Computed values

Calculations on an In atom (neighbours O at 2.11, 2.16, 2.22 and 2.27 Å; nearest metal In at 3.14 Å; 2.07 Å from the defect) with the most spin in its sphere at an O vacancy (charge +1; the missing O was bonded to 2 In and 2 Zn; nearest metals In at 2.1 Å, Zn at 2.4 Å, In at 2.4 Å, Zn at 2.8 Å and Zn at 3.8 Å) in amorphous-phase InGaZnO₄ with HSE06 on r2SCAN geometries (remark: not checked against measurements; a learned potential made the glass; it may ionize in a larger cell; this method's Ga and In couplings were 30 to 70% too small in two measured radicals; the isotropic part lacks core polarization; this form is never the stable one in HSE06) yield an isotropic ¹¹⁵In hyperfine coupling of 4913 MHz, a principal ¹¹⁵In hyperfine value (smallest in size) of 4862 MHz, a principal ¹¹⁵In hyperfine value (middle in size) of 4866 MHz and a principal ¹¹⁵In hyperfine value (largest in size) of 5011 MHz.